First-principles data

| formula | symmetry | functional | result |
|---|---|---|---|
| hexagonal CaLa5Al3 | P6_3/mcm | DFT-r2SCAN | calcium 3d density of states at the Fermi energy per eV per calcium atom 0.19; lanthanum 5d density of states at the Fermi energy per eV per lanthanum atom 1.22; lanthanum 4f density of states at the Fermi energy per eV per lanthanum atom 0.13; aluminum 3p density of states at the Fermi energy per eV per aluminum atom 0.39 |
| MgGaSn | I4mm | DFT-r2SCAN | gallium 4s density of states at the Fermi energy per eV per gallium atom 0.10; gallium 4p density of states at the Fermi energy per eV per gallium atom 0.41; tin 5s density of states at the Fermi energy per eV per tin atom 0.088; tin 5p density of states at the Fermi energy per eV per tin atom 0.42 |
| Tb5Si3C | P63/mcm | DFT-r2SCAN | terbium 5d density of states at the Fermi energy per eV per terbium atom 0.72; silicon 3p density of states at the Fermi energy per eV per silicon atom 0.70; carbon 2p density of states at the Fermi energy per eV per carbon atom 0.82 |
| tetragonal Hf2ZrTiN | P4/mmm | DFT-r2SCAN | hafnium 5d density of states at the Fermi energy per eV per hafnium atom 0.76; zirconium 4d density of states at the Fermi energy per eV per zirconium atom 1.62; titanium 3d density of states at the Fermi energy per eV per titanium atom 0.94; nitrogen 2p density of states at the Fermi energy per eV per nitrogen atom 0.035 |
| monoclinic Mg2Ag2Au | C2/m | DFT-r2SCAN | silver 4d density of states at the Fermi energy per eV per silver atom 0.027; gold 5d density of states at the Fermi energy per eV per gold atom 0.042 |
| monoclinic ScZrMo2C3 | Cm | DFT-r2SCAN | scandium 3d density of states at the Fermi energy per eV per scandium atom 0.34; zirconium 4d density of states at the Fermi energy per eV per zirconium atom 0.44; molybdenum 4d density of states at the Fermi energy per eV per molybdenum atom 0.57; carbon 2p density of states at the Fermi energy per eV per carbon atom 0.14 |
| orthorhombic Sc2Zr3Zn3 | Immm | DFT-r2SCAN | scandium 3d density of states at the Fermi energy per eV per scandium atom 0.64; zirconium 4d density of states at the Fermi energy per eV per zirconium atom 1.11; zinc 3d density of states at the Fermi energy per eV per zinc atom 0.014 |
| tetragonal BaAgAu2Ga | I-4m2 | DFT-r2SCAN | barium 5d density of states at the Fermi energy per eV per barium atom 0.39; silver 4d density of states at the Fermi energy per eV per silver atom 0.036; gold 5d density of states at the Fermi energy per eV per gold atom 0.081; gallium 4s density of states at the Fermi energy per eV per gallium atom 0.072; gallium 4p density of states at the Fermi energy per eV per gallium atom 0.73 |